Calculated properties

Na2BaMgPNO8 (P3) / MACE-MPA-0+D3(BJ) (machine-learned potential) / bulk modulus K 73 GPa
Pd3Ag2CuSn2 (Pmm2) / DFT (PBEsol) / bulk modulus K 143 GPa